Computed values

| compound | symmetry | system | theory | remark | result |
|---|---|---|---|---|---|
| AgSnSb2 | Cmmm | - | HISS | - | theoretical energy band gap 0.00 eV |
| B4As3N | P-43m | - | HSE | - | mean atomic volume 11.4 Å^3/atom |
| Ba2SiS4 | Ama2 | keeping the Sr2SiS4 lattice | GGA-PBEsol | without LO-TO splitting | top zone-centre optical mode 534 1/cm |
| thortveitite-type Sc2Ge2O7 | - | biaxially strained by +3% in the (100) plane | r²SCAN | - | lattice constant a 6.386 Å; lattice parameter b 8.962 Å; lattice constant c 5.068 Å; D_calc 4.087 g cm⁻³; mean NN distance 1.817 Å; min. Sc–1NN distance 2.073 Å |
| Sr2CaPbTe4 | P2/m | +0.5% uniaxial strain parallel to [001] | HSE | without LO-TO splitting | top zone-centre optical mode 174 1/cm |
| Ti4RuCu | P4/mmm | - | HSE03 | - | lowest ω_opt(Γ) (< 0 if imaginary) 107.3 1/cm |
| CGeSi3 | R3m | - | PET-OMat-S (machine-learned potential) | - | Voigt–Reuss–Hill shear modulus 57.20 GPa; E_VRH 143.6 GPa; C11 155.9 GPa; C12 48.99 GPa; C13 61.59 GPa; C33 245.0 GPa |
| In5N2PAs2 | R3m | biaxially strained by +1.6% in the (0001) plane | GGA-PBEsol | - | N(E) within ~0.2 eV of EF 0.089 states/eV per atom; strain energy Es 4.575 meV per atom; half-trace of the in-plane stress tensor (compression negative) 1.976 GPa |